| Compound | Space group | Functional | Result |
|---|---|---|---|
| YbAuAl | Pnma | DFT (r2SCAN) | partial DOS of Yb 5d states at E_F per eV and Yb atom 0.46; partial DOS of Yb 4f states at E_F per eV and Yb atom 1.04; partial DOS of Au 5d states at E_F per eV and Au atom 0.073; partial DOS of Al 3p states at E_F per eV and Al atom 0.50 |
| Y2RuRhGa | Imm2 | DFT (r2SCAN) | partial DOS of Y 4d states at E_F per eV and Y atom 0.45; partial DOS of Ru 4d states at E_F per eV and Ru atom 0.61; partial DOS of Rh 4d states at E_F per eV and Rh atom 0.32; partial DOS of Ga 4s states at E_F per eV and Ga atom 0.038; partial DOS of Ga 4p states at E_F per eV and Ga atom 0.39 |
| Sc2MgRh2 | P4/mbm | DFT (r2SCAN) | partial DOS of Sc 3d states at E_F per eV and Sc atom 0.38; partial DOS of Rh 4d states at E_F per eV and Rh atom 0.18 |
| tetragonal Ga2Hf2Rh | P4/mbm | DFT (r2SCAN) | partial DOS of Hf 5d states at E_F per eV and Hf atom 0.62; partial DOS of Rh 4d states at E_F per eV and Rh atom 0.41; partial DOS of Ga 4s states at E_F per eV and Ga atom 0.015; partial DOS of Ga 4p states at E_F per eV and Ga atom 0.14 |